Crystal, Space group, System, Theory, Remark, Emission FWHM at 0 K for electron capture in charge state +4 [eV]
monoclinic HfO₂, P2₁/c, "carbon replacing oxygen (C_O), oxygen site having 3 hafnium neighbours, mean distance 2.08 Å, excess of spin-up over spin-down worth 0 μB at charge +4 and 1 μB at charge +3, charge +3 relaxed to a metastable form", DD-r2SCAN, it has rearranged away from the named sites; such values missed their lab check, 0.50